DFT results

1. AgRhF4 (#65): HSE theoretical band-gap energy 2.75 eV